DFT results

Cu(acac)2 adsorbed on hydroxylated α-Al2O3(0001), with 15.3 bridging OH per nm², coverage 0.73 per nm², intact by ωB97M-V//r2SCAN+rVV10 (remark: not checked against measurements) => adsorption energy E_ads (negative = exothermic) -2.05 eV
Me2S2 adsorbed on α-cristobalite SiO2(101) with 4.9 single silanols per nm², intact molecule, surface coverage 0.61 nm^-2 by ωB97M-V//r2SCAN+rVV10 (remark: the same calculation in r2SCAN+rVV10 missed its lab check) => adsorption energy E_ads (negative = exothermic) -0.55 eV
Ru(acac)2(CO)2 adsorbed on Al-terminated RuAl(100) precovered with 1.9 acac per nm², 1.61 nm² cell, acac: acetylacetonate by optB88-vdW//rev-vdW-DF2 (remark: the same calculation in rev-vdW-DF2 missed its lab check on clean surfaces) => E_ads (negative if bound) -3.77 eV, shift in adsorption energy vs. the clean surface (positive if weaker) 0.51 eV
SiMe3(NHSiMe3) adsorbed on Ge(100)-(2×1), with one H on each dimer atom, coverage 0.78 per nm², intact by r2SCAN+rVV10 (remark: not checked against measurements) => adsorption energy E_ads (negative = exothermic) -0.50 eV
N₂O on a Si(100)-(2×1) slab whose dimer atoms each carry one Cl, intact molecule, surface coverage 0.85 nm^-2 by RPBE-D3//r2SCAN+rVV10 (remark: not checked against measurements; at best metastable, as a reacted form is lower in r2SCAN+rVV10) => adsorption energy E_ads (negative = exothermic) -0.12 eV
MoOBr adsorbed on the Mo(110) surface by RPBE//rev-vdW-DF2 (remark: the same calculation in rev-vdW-DF2 missed its lab check) => E_ads (negative if bound) -4.61 eV, energy of formation from Mo(s), HBr(g), H₂O(g) and H₂(g) -1.94 eV
H₂Se on clean NiAl(110), intact molecule, surface coverage 1.08 nm^-2 by vdW-DF2 (remark: the same calculation in r2SCAN+rVV10 missed its lab check; at best metastable, as a reacted form is lower in r2SCAN+rVV10) => adsorption energy E_ads (negative = exothermic) -0.23 eV
EtNH2 adsorbed on Ru(0001), with a full layer of H in fcc hollows, coverage 0.99 per nm², intact by r2SCAN+rVV10 (remark: not checked against measurements) => adsorption energy E_ads (negative = exothermic) -0.65 eV
CH₂F₂ adsorbed on the (0001) face of β-Si₃N₄ carrying 6.0 × 10¹⁴ cm⁻² NH₂ and 6.0 × 10¹⁴ cm⁻² NH, intact molecule, surface coverage 0.67 nm^-2 by rev-vdW-DF2//r2SCAN+rVV10 (remark: not checked against measurements) => adsorption energy E_ads (negative = exothermic) -0.30 eV
HCOOH on the clean rutile TiO₂(110) surface, intact molecule, surface coverage 0.87 nm^-2 by HSE06-D3//r2SCAN+rVV10 (remark: depends on the slab's thickness; at best metastable, as a reacted form is lower in r2SCAN+rVV10) => adsorption energy E_ads (negative = exothermic) -1.43 eV
CH3CH2CH3 adsorbed on Si/Ti-terminated C54-TiSi2(131) (axes a < b < c) by optB88-vdW//rev-vdW-DF2 (remark: the same calculation in rev-vdW-DF2 missed its lab check) => E_ads (negative if bound) -0.73 eV, formation energy w.r.t. CH₄(g) + H₂(g) 0.61 eV
TiCl₄ adsorbed on TiN(111) with a full monolayer of O at the next N lattice sites and 1/3 ML H bonded to the O, intact molecule, surface coverage 1.08 nm^-2 by RPA@PBEsol//r2SCAN+rVV10 (remark: not checked against measurements; an idealized termination) => adsorption energy E_ads (negative = exothermic) -0.66 eV
HCl on the bare copper (100) surface, intact molecule, surface coverage 0.99 nm^-2 by RPA@PBEsol//r2SCAN+rVV10 (remark: not checked against measurements; at best metastable, as a reacted form is lower in r2SCAN+rVV10) => adsorption energy E_ads (negative = exothermic) -0.07 eV
AlMe2Cl adsorbed on fluorinated monoclinic HfO2(-111), with 18.3 F per nm², intact molecule, surface coverage 0.76 nm^-2 by HSE06-D3//r2SCAN+rVV10 (remark: not checked against measurements; counts from the monomer, though the vapour can be largely dimers; the surface is metastable, as it has a lower form; a bond of the surface opens) => adsorption energy E_ads (negative = exothermic) -1.58 eV
adsorbed Al(C5H7O2)Cl₂ on the mixed Al–Co-terminated (110) facet of CoAl, acac: acetylacetonate by optB88-vdW//rev-vdW-DF2 (remark: the same calculation in rev-vdW-DF2 missed its lab check) => E_ads (negative if bound) -2.00 eV, formation energy w.r.t. Al(s) + CH₄(g) + H₂O(g) + HCl(g) + H₂(g) -1.33 eV
RuCp2 adsorbed on amorphous Si2N2O with 1.7 NH2, 3.4 OH and 3.4 NH per nm², intact molecule, surface coverage 0.85 nm^-2 by HSE06-D3//r2SCAN+rVV10 (remark: not checked against measurements; one small patch, and a learned potential made the glass; the surface is metastable, as it has a lower form) => adsorption energy E_ads (negative = exothermic) -0.83 eV
CH₃/Rh(111) with 7.9 CH₃ nm⁻² preadsorbed, 1.01 nm² surface supercell by optB88-vdW//rev-vdW-DF2 (remark: the same calculation in rev-vdW-DF2 missed its lab check on clean surfaces; the layer rearranges into a higher form than its reference, and a lower one may exist; the search may have missed a lower arrangement of the layer) => E_ads (negative if bound) -1.30 eV, shift in adsorption energy vs. the clean surface (positive if weaker) 0.69 eV
CuCl adsorbed on Al-terminated θ-CuAl2(001) precovered with 6.8 CH3 per nm², 1.46 nm² cell by r2SCAN+rVV10//rev-vdW-DF2 (remark: the same calculation in rev-vdW-DF2 missed its lab check on clean surfaces; the surface itself rearranges; the layer rearranges into a higher form than its reference, and a lower one may exist; an adsorbed state may be short-lived) => E_ads (negative if bound) -3.22 eV, shift in adsorption energy vs. the clean surface (positive if weaker) 0.43 eV
adsorbed AlCl₃ on a hydroxylated rutile SnO₂(110) slab with 4.7 terminal OH and 4.7 bridging OH per square nanometre, intact molecule, surface coverage 0.78 nm^-2 by RPA@PBEsol//r2SCAN+rVV10 (remark: not checked against measurements; depends on the slab's thickness; counts from the monomer, though the vapour can be largely dimers; a bond of the surface opens) => adsorption energy E_ads (negative = exothermic) -2.01 eV